Task: estimate the RPBE result for the CrMn₅RhIr₅Pd (001) surface (I4mm, tetragonal) (slab: large).
Answer: E_ads(N) from RPBE -0.64 eV, E_ads(O) from RPBE 0.68 eV and RPBE adsorption energy of N relative to that of O -1.32 eV

Q: What does RPBE give for the Ta₂TcB₂ (221) surface (Pnnm, orthorhombic)?
A: The E_ads(N) from RPBE is -1.99 eV.

Q: What does RPBE give for the LuZrCo₂Si₂ (101) surface (P2₁/m, monoclinic)?
A: The E_ads(N) from RPBE is -1.00 eV.

Q: What does RPBE give for the Y₅SiTe₄ (001) surface (I4/m, tetragonal)?
A: The E_ads(N) from RPBE is -0.87 eV.

Task: estimate the RPBE result for the hexagonal Laves phase FeBe₂ (0001) surface.
Answer: E_ads(N) from RPBE -0.70 eV

Q: What does RPBE give for the Ca₂Ir₂Al (111̄) surface (C2/c, monoclinic)?
A: The E_ads(N) from RPBE is -0.12 eV.

Q: What does RPBE give for the MAB phase Mo₂AlB₂ (010) surface?
A: The E_ads(N) from RPBE is -0.60 eV.

Task: estimate the RPBE result for the Nd₂YTaN₄ (201̄) surface (C2/c, monoclinic).
Answer: E_ads(N) from RPBE 0.54 eV

Q: What does RPBE give for the Sc₂HfN₃ (101̄2) surface (P3̄m1, trigonal)?
A: The E_ads(N) from RPBE is 0.94 eV.

Task: estimate the RPBE result for the Sr₆PbGeO₂ (110) surface (Fm3̄m, cubic).
Answer: E_ads(N) from RPBE 0.04 eV

Task: estimate the RPBE result for the (001) surface of LaRu2Si (I41/amd).
Answer: E_ads(N) from RPBE -1.01 eV

Task: estimate the RPBE result for the Ba₄Zn₂O (001) surface (P4/mmm, tetragonal).
Answer: E_ads(N) from RPBE -0.58 eV

Task: estimate the RPBE result for the WCoP (112̄1) surface (P6̄2m, hexagonal).
Answer: E_ads(N) from RPBE -1.33 eV

Q: What does RPBE give for the LiSm₂Ni₂ (110) surface (P4/mbm, tetragonal) (remark: relaxed again to a volume 9% larger than its try's)?
A: The E_ads(N) from RPBE is -0.98 eV.

Q: What does RPBE give for the Er₃Ru₂Ge₂Si (010) surface (Cmcm, orthorhombic)?
A: The E_ads(N) from RPBE is -1.14 eV.

Task: estimate the RPBE result for the Mn₂Co₅Ir₉ (0001) surface (P6̄m2, hexagonal) (slab: large).
Answer: E_ads(N) from RPBE -0.43 eV, E_ads(O) from RPBE 0.53 eV and RPBE adsorption energy of N relative to that of O -0.96 eV

Task: estimate the RPBE result for the (001) surface of CaCe3Co4Si4 (P4mm).
Answer: E_ads(N) from RPBE -1.17 eV

Q: What does RPBE give for the BaPdSi (110) surface (P2₁3, cubic)?
A: The E_ads(N) from RPBE is -0.57 eV, the N₂ adsorption energy (RPBE) is -0.09 eV and the ΔE(*N) − ΔE(*N₂) (GGA-RPBE) is -0.48 eV.

Task: estimate the RPBE result for the La₂Os₃Rh (0001) surface (P6₃/mmc, hexagonal) (slab: large).
Answer: E_ads(N) from RPBE -0.44 eV, E_ads(O) from RPBE -0.72 eV and RPBE adsorption energy of N relative to that of O 0.29 eV

Task: estimate the RPBE result for the Ho₂Co₂Al (001) surface (Immm, orthorhombic).
Answer: E_ads(N) from RPBE -1.47 eV

Task: estimate the RPBE result for the (100) surface of Ba4ZnO (Cmcm).
Answer: E_ads(N) from RPBE -0.78 eV

Task: estimate the RPBE result for the ScS (011̄2) surface (R3m, rhombohedral).
Answer: E_ads(N) from RPBE -1.04 eV

Q: What does RPBE give for the (010) surface of Tm2Ru2Sn (Fdd2)?
A: The E_ads(N) from RPBE is -0.47 eV.

Task: estimate the RPBE result for the Ba₅Ga₂ (211) surface (Ibam, orthorhombic) (remark: relaxed again to an a axis 7% longer than its try's).
Answer: E_ads(N) from RPBE -1.05 eV